First-principles data

Compound & Symmetry & Theory & Cell volume per atom [Å3/atom] \\
\hline
tetragonal Cs2PbClI5 & I4mm & r2SCAN & 45.2 \\
monoclinic PbZnTe2 & Cm & rVV10 & 35.6 \\